DFT results

Compound & Space group & Method & Remark & E$_{form}$ [eV per atom] \\
\hline
Pt$_4$SiGe$_3$ & Pm, monoclinic & MACE-MPA-0 (machine-learned potential) & - & -0.53 \\
PdNi2 & P-3m1 & DFT-LDA & - & 0.09 \\
BaSr$_2$CaHf$_2$Ti$_2$O$_{12}$ & R3m, rhombohedral & r2SCAN meta-GGA & - & -3.57 \\
Ni7Sb & P-6m2 & DFT (PBEsol) & - & -0.05 \\
Ga$_4$Al$_4$P$_5$As$_3$ & P3m1, trigonal & optPBE-vdW & - & -0.51 \\
Hf6AlGaN & P3m1 & PET-OMat-S (machine-learned potential) & - & -0.61 \\
Mg$_2$CdSe$_3$ & C2/m, monoclinic & PET-MAD-S 1.6 (machine-learned potential) & - & -1.19 \\
Pd4Ni & I4/mmm & HSE06 hybrid DFT & doubtful: it includes the strain energy of another functional's geometry & -0.16 \\
GaB$_3$N$_3$As & P3m1, trigonal & SevenNet-l3i5 (machine-learned potential) & - & -0.17 \\
NaUN$_4$ & R$\bar{3}$m, rhombohedral & DFT (PBEsol) & doubtful & 0.38 \\
C18H8Se4 & P21/c & revTPSS & doubtful: it includes the strain energy of another functional's geometry & 0.11 \\
Ir$_5$GaAl$_4$ & P4/mmm, tetragonal & LAK & doubtful: it includes the strain energy of another functional's geometry & -0.95 \\
LaYMn$_2$CSi$_2$ & Cm, monoclinic & DFT (PBEsol) & - & -0.61 \\
WMoSi3C5 & R3m & vdW-DF-cx & doubtful: it includes the strain energy of another functional's geometry & 0.20 \\
Sr$_2$Pd$_4$Si$_3$ & I$\bar{4}$m2, tetragonal & OFR2 & doubtful: it includes the strain energy of another functional's geometry & -0.67 \\
AuCuIn$_2$O$_2$Se$_2$ & P$\bar{4}$m2, tetragonal & WC & doubtful: it includes the strain energy of another functional's geometry & -0.58 \\